Simulation summary

r²SCAN predicts that O12PtSr4Zr3 (P-1) has an elastic modulus c44 of 80.1 GPa, an elastic modulus c55 of 78.9 GPa, an elastic modulus c66 of 103 GPa, an elastic modulus c14 of -2.1 GPa, an elastic modulus c15 of 2.7 GPa and an elastic modulus c16 of 1.1 GPa.

r²SCAN gives Ge4Ir3La2V (P-4m2) (remark: metallic, and in good metals electrons carry most of the heat) a K/G of 3.37, a longitudinal speed of sound of 4.36 km s⁻¹, a shear-wave speed cs of 2.01 km s⁻¹, an average elastic wave velocity vm of 2.26 km s⁻¹, a Debye temperature of 252 K and a minimum lattice thermal conductivity of 0.65 W/(m·K).